Within PET-OMat-S (machine-learned potential), hexagonal TiNbSnC in P-6m2 is found to have an isotropic shear modulus μ (Hill approximation) of 87.05 GPa, a Hill Young's modulus E_H of 217.8 GPa, an elastic modulus C11 of 245.3 GPa, an elastic modulus C12 of 79.96 GPa, an elastic modulus C13 of 101.4 GPa and an elastic modulus C33 of 260.0 GPa. Within PBEsol, orthorhombic LaLuCo2Si2 in Imma is found to have an isotropic shear modulus μ (Hill approximation) of 34.70 GPa, a Hill Young's modulus E_H of 88.52 GPa, a highest Γ-point phonon frequency of the simulation cell of 385.1 cm-1, a Poisson's ratio (Voigt–Reuss–Hill average) of 0.276, a longitudinal wave velocity of the polycrystalline aggregate of 3.826 km/s and a transverse sound velocity v_t of the polycrystalline aggregate of 2.130 km/s. rhombohedral Hg3S2Se in R3m was studied in PBEsol, where its isotropic shear modulus μ (Hill approximation) equals 15.02 GPa, its Hill Young's modulus E_H equals 41.40 GPa, its elastic modulus C11 equals 78.41 GPa, its elastic modulus C12 equals 49.39 GPa, its elastic modulus C13 equals 41.22 GPa and its elastic modulus C33 equals 89.71 GPa. orthorhombic Zr3Ir2NiZnAl2 in Amm2 was studied in MACE-MPA-0 (machine-learned potential), where its isotropic shear modulus μ (Hill approximation) equals 52.12 GPa, its Hill Young's modulus E_H equals 139.2 GPa, its Poisson's ratio (Voigt–Reuss–Hill average) equals 0.336, its longitudinal wave velocity of the polycrystalline aggregate equals 4.795 km/s, its transverse sound velocity v_t of the polycrystalline aggregate equals 2.386 km/s and its Debye temperature from elastic constants equals 310.9 K. Within PET-OMat-S (machine-learned potential), orthorhombic MnCoNi4 in Pmm2 is found to have an isotropic shear modulus μ (Hill approximation) of 75.60 GPa, a Hill Young's modulus E_H of 179.8 GPa, a Poisson's ratio (Voigt–Reuss–Hill average) of 0.189, a longitudinal wave velocity of the polycrystalline aggregate of 4.765 km/s, a transverse sound velocity v_t of the polycrystalline aggregate of 2.950 km/s and a Debye temperature from elastic constants of 434.1 K. Within PET-OMat-S (machine-learned potential), rhombohedral ZnCdC2N4 in R-3m (1 + 1 superlattice) is found to have an isotropic shear modulus μ (Hill approximation) of 24.88 GPa, a Hill Young's modulus E_H of 68.66 GPa, an elastic modulus C11 of 106.7 GPa, an elastic modulus C12 of 68.88 GPa, an elastic modulus C13 of 73.08 GPa and an elastic modulus C33 of 288.9 GPa. Within PBEsol, cubic BeTi in Pm-3m is found to have an isotropic shear modulus μ (Hill approximation) of 77.70 GPa, a Hill Young's modulus E_H of 194.6 GPa, an elastic modulus C11 of 185.1 GPa, an elastic modulus C12 of 103.5 GPa, an elastic modulus C44 of 119.4 GPa and a Poisson's ratio (Voigt–Reuss–Hill average) of 0.252. rhombohedral La2SrSnO6 in R-3 was studied in PET-OMAD-S (machine-learned potential), where its isotropic shear modulus μ (Hill approximation) equals 36.38 GPa, its Hill Young's modulus E_H equals 92.36 GPa, its elastic modulus C11 equals 139.2 GPa, its elastic modulus C12 equals 60.80 GPa, its elastic modulus C13 equals 28.20 GPa and its elastic modulus C33 equals 103.6 GPa. Within PBEsol, trigonal SnGeSiO6 in P312 is found to have an isotropic shear modulus μ (Hill approximation) of 131.5 GPa, a Hill Young's modulus E_H of 331.0 GPa, an elastic modulus C11 of 435.2 GPa, an elastic modulus C12 of 161.3 GPa and an elastic modulus C13 of 136.7 GPa. trigonal Al3PBiSb in P3m1 was studied in PBEsol, where its isotropic shear modulus μ (Hill approximation) equals 27.68 GPa, its Hill Young's modulus E_H equals 71.06 GPa, its elastic modulus C11 equals 94.18 GPa, its elastic modulus C12 equals 37.97 GPa, its elastic modulus C13 equals 29.52 GPa and its elastic modulus C33 equals 111.1 GPa. Nb3Zn in Pm-3n was studied in PET-OMat-S (machine-learned potential), where its isotropic shear modulus μ (Hill approximation) equals 25.61 GPa, its Hill Young's modulus E_H equals 72.53 GPa, its elastic modulus C11 equals 202.8 GPa, its elastic modulus C12 equals 114.8 GPa, its elastic modulus C44 equals 17.54 GPa and its Poisson's ratio (Voigt–Reuss–Hill average) equals 0.416. Within PET-OMAD-S (machine-learned potential), rhombohedral LaRhSi2 in R-3m is found to have an isotropic shear modulus μ (Hill approximation) of 48.87 GPa, a Hill Young's modulus E_H of 128.5 GPa, an elastic modulus C11 of 204.7 GPa, an elastic modulus C12 of 109.9 GPa, an elastic modulus C13 of 66.01 GPa and an elastic modulus C33 of 166.7 GPa. orthorhombic LuZr3 in Pmm2 was studied in PBEsol, where its isotropic shear modulus μ (Hill approximation) equals 45.75 GPa, its Hill Young's modulus E_H equals 116.3 GPa, its intraband plasma frequency ω_p (isotropic average) equals 3.084 eV, its ρ × λ (directional average) equals 21.39 10⁻¹⁶ Ω m², its Poisson's ratio (Voigt–Reuss–Hill average) equals 0.271 and its longitudinal wave velocity of the polycrystalline aggregate equals 4.280 km/s. cubic PbWF6 in Fm-3m was studied in PET-MAD-S 1.6 (machine-learned potential), where its isotropic shear modulus μ (Hill approximation) equals 13.14 GPa, its Hill Young's modulus E_H equals 36.28 GPa, its elastic modulus C11 equals 115.0 GPa, its elastic modulus C12 equals 18.70 GPa, its elastic modulus C44 equals 3.19 GPa and its Poisson's ratio (Voigt–Reuss–Hill average) equals 0.381. Within rVV10, monoclinic BiAsTe2S in P2/m is found to have an isotropic shear modulus μ (Hill approximation) of 19.67 GPa, a Hill Young's modulus E_H of 49.58 GPa and a Poisson's ratio (Voigt–Reuss–Hill average) of 0.261. Within MACE-MPA-0 (machine-learned potential), orthorhombic Ba2SnS4 in Ama2 is found to have an isotropic shear modulus μ (Hill approximation) of 12.20 GPa, a Hill Young's modulus E_H of 31.80 GPa, a Poisson's ratio (Voigt–Reuss–Hill average) of 0.303, a longitudinal wave velocity of the polycrystalline aggregate of 3.313 km/s, a transverse sound velocity v_t of the polycrystalline aggregate of 1.762 km/s and a Debye temperature from elastic constants of 185.7 K.